Computed values

Q: What does r2SCAN-D4/SMD//B3LYP-D4 give for the aqueous cleavage of the Si-H bond of SiH3-H by HF2⁻ (3 further explicit waters, etchant at 1 mol/L, associative path) (remark: this method missed its lab check; the change with temperature is unreliable)?
A: The log10 of the Eyring rate per bond in s⁻¹ (80 °C, 1 mol/L of etchant) is 1.7.

Q: What does r2SCAN-D4//ωB97X-D3(BJ) give for La(OH) → La + OH (gas phase) (remark: not checked against measurements; an atom's spin-orbit lowering may be too small)?
A: The bond dissociation energy at 0 K is 5.20 eV.

Task: estimate the harmonic transition-state theory on RPBE//rev-vdW-DF2 result for the reaction SiH4* → SiH3* + H* on Si-terminated C54-TiSi2(111) precovered with 7.3 Cl per nm² (1.36 nm² cell) (remark: the surface itself rearranges; the layer rearranges into a lower form than its reference; an adsorbed state may be short-lived; the layer has a lower arrangement that the search missed; counts from the reactant's rearranged layer; the top may be too high, as its layer is in a higher form than the reactant's; may include a further rebuilding of the surface).
Answer: log10 of the backward rate constant in s⁻¹ (300 °C, per site at unit coverages) -0.4

Q: What does PBEsol + Boltzmann transport with electron-phonon scattering give for Li in Im-3m (remark: the same calculation in r2SCAN missed its lab check on Hall coefficients for a constant mean free path)?
A: The ordinary weak-field Hall coefficient at 295 K (negative if electron-like) is -1.39 ×10⁻¹⁰ m³/C and the phonon-limited Hall mobility at 295 K is 13 cm²/(V s).

Task: estimate the transition-state theory on PBE0-D3(BJ) result for the gas-phase reaction Pt(MeCp)Me3 + SiH4 → Pt(MeCp)HMe2 + SiH3Me (remark: not checked against measurements; oxidative addition wasn't searched).
Answer: log10 of the rate per molecule in s⁻¹ under 100 Pa of the co-reactant (200 °C) -14.8, log10 of the rate per molecule in s⁻¹ under 100 Pa of the co-reactant (300 °C) -11.8 and log10 of the rate per molecule in s⁻¹ under 100 Pa of the co-reactant (400 °C) -9.8

Q: What does r2SCAN+rVV10 give for the reaction GeCl4(g) + H* → GeCl3* + HCl(g) (exchange with a surface group; the two bonds swap partners) at a surface Si atom on H-covered Si(110) (1.25 nm² cell)?
A: The length of the new Ge-Si bond in the product is 2.43 Å.

Task: estimate the HSE06 on r2SCAN geometries result for an O atom (bonded to 1 In, 1 Ga and 2 Zn; 3.42 Å from the defect) at an O vacancy (charge +2; the missing O was bonded to 1 In, 1 Ga and 2 Zn; nearest metals Zn at 2.3 Å, In at 2.7 Å, Zn at 2.7 Å, Ga at 2.9 Å and Ga at 3.3 Å) in amorphous phase of In-Ga-Zn-O with 3:1:2 cation stoichiometry (remark: such values missed their lab check; a learned potential made the glass).
Answer: quadrupole coupling C_Q of ¹⁷O -2.65 MHz

Task: estimate the r2SCAN+rVV10 result for initially bare monoclinic ZrO2(-111), after replacing 0.8 O per nm² by S (1.33 nm² cell).
Answer: number of broken back bonds in the cell 0.0

Q: What does HSE06 on r2SCAN geometries give for a Ga atom (bonded to 4 O; 2.92 Å from the defect) at interstitial H (charge -1; as H on metal; nearest metals Ga at 1.5 Å, Zn at 2.3 Å, Ga at 2.5 Å, Ga at 2.9 Å and Zn at 3.0 Å) in amorphous-phase InGaZnO4 (remark: such values missed their lab check; a learned potential made the glass; the structure isn't a minimum in HSE06; usually not the lowest form at this charge)?
A: The quadrupole coupling C_Q of ⁷¹Ga is -14.9 MHz.

Task: estimate the transition-state theory on r2SCAN+rVV10 (no better than guessing on published processes) result for the initial uptake of tetrakis(dimethylamido)hafnium after the inhibitor 1,2,4-triazole (100 Pa; a full layer wherever it stays) on bare W(110) vs. amorphous Si3N4 (4.3 nm⁻² NH2, 4.3 nm⁻² NH) (precursor at 10 Pa) (remark: this method missed its lab check on sticking probabilities; first steps on ideal surfaces, not a film's selectivity; one patch of a glass that a learned potential made; the slab has a lower form; this approach missed its lab check on selectivity; uptake on W(110) may be too high).
Answer: log10 of the uptake rate on W(110) over that on Si3N4 (150 °C) 0.8, log10 of the uptake rate on W(110) over that on Si3N4 (250 °C) 2.1 and log10 of the uptake rate on W(110) over that on Si3N4 (350 °C) 1.9

Task: estimate the r2SCAN on HSE06 geometries result for N on Al's site in wurtzite AlN in P63mc (charge -1, spin 1/2, about Cs symmetry, nucleus: N with 4 Al at 1.80 to 2.22 Å, 2.7 Å from the atom with the most spin).
Answer: quadrupole coupling eQVzz/h of ¹⁴N -0.34 MHz and net spin on the atom (in its Voronoi cell) 0.029 electrons

Task: estimate the r2SCAN + Boltzmann transport with a constant mean free path result for rock-salt SnSb (r2SCAN structure) (remark: this method missed its lab check; without dispersion, so weakly bound layers or chains may lie too far apart).
Answer: ordinary weak-field Hall coefficient at 295 K (negative if electron-like) -1.24 ×10⁻¹⁰ m³/C

Q: What does r²SCAN give for interstitial O in amorphous In-Ga-Zn oxide (In:Ga:Zn = 3:1:1) (charge -1, with O bonded to In at 2.21 Å, In at 2.27 Å) (remark: a learned potential made the glass)?
A: The Bader charge of that O is -0.75 e.

Task: estimate the ωB97M(2) with measured sublimation enthalpies and rev-vdW-DF2's formation energy of the solid result for the reaction WOCl4(g) + 5 SiH4(g) → WSi2(s) + 2 SiCl2(g) + SiO(g) + 10 H2(g) (remark: the same calculation in ωB97M-V missed its lab check).
Answer: reaction enthalpy at 298 K 0.82 eV

Q: What does GGA-PBEsol give for antipolar orthorhombic (Pbca) ZrO2 with Al on 6.25% of the cation sites and F on 3.12% of the anion sites (stress-free, one quasi-random Zr30Al2O62F2 cell) (remark: not checked against measurements)?
A: The energy relative to the polar Pca21 phase is 5.5 meV per formula unit.

Q: What does r2SCAN+rVV10 give for Er-doped polar orthorhombic HfO2 (Pca2₁) with Er on 6.25% of cation sites and charge-compensating vacancies on 1.56% of O sites ((001) film at -2% biaxial strain, one quasi-random Hf30Er2O63 cell, single domain, axis 1 the long one and 3 along the polarization as counted from fluorite) (remark: not checked against measurements)?
A: The elastic constant C11 is 455 GPa, the elastic constant C22 is 407 GPa, the elastic constant C33 is 428 GPa, the elastic constant C23 is 151 GPa, the elastic constant C13 is 146 GPa and the elastic constant C12 is 202 GPa.

Task: estimate the r2SCAN+rVV10 result for Sc-doped wurtzite GaN with Sc on 25% of cation sites ((0001) film at +2% biaxial strain, one quasi-random Ga36Sc12N48 cell).
Answer: density 5.254 g/cm³, effective polar phonon frequency (perpendicular to c) 519 cm-1 and effective polar phonon frequency (along c) 447 cm-1

Q: What does CCSD(T)//ωB97X-D3(BJ) give for the gas-phase dissociation SiH2(OiPr) → SiH(OiPr) + H (remark: not checked against measurements)?
A: The bond dissociation energy at 0 K is 2.27 eV.

Task: estimate the GGA-PBEsol result for the Σ67(337)[1-10] symmetric tilt grain boundary of fcc Cu (remark: not checked against measurements; a lower structure may exist; the work of separation may be too high; may not be converged; may depend on the cell's size).
Answer: work of separation 3.17 J/m²

Task: estimate the transition-state theory on rev-vdW-DF2//r2SCAN+rVV10 result for tetrakis(dimethylamido)molybdenum adsorbed on Cu2O(100) with 5.6 bridging OH/nm² (model of native copper oxide) (1.43 nm² cell) (remark: not checked against measurements).
Answer: Arrhenius activation energy of molecular desorption (250 °C) 0.79 eV, log10 of the rate constant of molecular desorption in s⁻¹ (150 °C) 8.6, log10 of the rate constant of molecular desorption in s⁻¹ (250 °C) 10.5, log10 of the rate constant of molecular desorption in s⁻¹ (350 °C) 11.7 and log10 of the rate constant of molecular desorption in s⁻¹ (450 °C) 12.5

Task: estimate the transition-state theory on HSE06-D3(BJ)//r2SCAN+rVV10 (no better than guessing on published processes) result for the initial uptake of bis(ethylcyclopentadienyl)ruthenium after the inhibitor butanethiol (100 Pa; a layer with a one-molecule gap in each cell wherever it stays) on wurtzite CoO(0001) with 5.7 bridging OH per nm² (a model of cobalt's native oxide) versus methylated amorphous SiO2 (a model of SiOCH), with 2.8 Si-CH3 and 1.4 OH per nm² (precursor at 10 Pa) (remark: r2SCAN+rVV10 missed its lab check on sticking probabilities; first steps on ideal surfaces, not a film's selectivity; one patch of a glass that a learned potential made; the slab may have a lower form; this approach missed its lab check on selectivity; uptake on SiOCH may be too high; uptake on oxidised Co may be too low).
Answer: log10 of the uptake rate on oxidised Co over that on SiOCH (250 °C) -13.9 and log10 of the uptake rate on oxidised Co over that on SiOCH (350 °C) -12.4

Q: What does HSE give for a vacancy of Ga next to a vacancy of N in wurtzite GaN in P63mc (charge -1, spin 1/2, about C1 symmetry, nucleus: Ga with 4 N at 1.92 to 1.96 Å, 1.92 Å from the atom with the most spin, the lower in isotropic coupling's size of 2 such) (remark: the isotropic part lacks core polarization)?
A: The isotropic ⁶⁹Ga hyperfine coupling a is -101 MHz and the axial ⁶⁹Ga hyperfine coupling b (A∥ = a + 2b) is 0.93 MHz.

Task: estimate the ωB97X-D3(BJ) result for gaseous Ti(NEtMe)4⁻ (doublet, anion of: tetrakis(ethylmethylamido)titanium).
Answer: Hirshfeld charge on the Ti atom 0.41 e, Hirshfeld charge on each ethylmethylamido ligand -0.35 e, Hirshfeld spin population on the Ti atom 0.88 and Hirshfeld spin population on each ethylmethylamido ligand 0.03

Task: estimate the CCSD(T)//ωB97X-D3(BJ) result for the gas-phase dissociative electron attachment e⁻ + RuCpMe → RuCp + CH3⁻ (remark: not checked against measurements; some of this molecule's thresholds have a large triples correction).
Answer: thermochemical threshold energy at 0 K 3.01 eV